Calculated properties

BaBi<sub>2</sub> (Cmcm) was studied in r2SCAN+rVV10, where its ρ equals 8.37 g/cm^3, its formation energy with respect to competing phases equals 31 meV per atom, its atomization energy per atom equals 3.23 eV atom⁻¹ and its N(E<sub>F</sub>) equals 0.24 per eV per atom.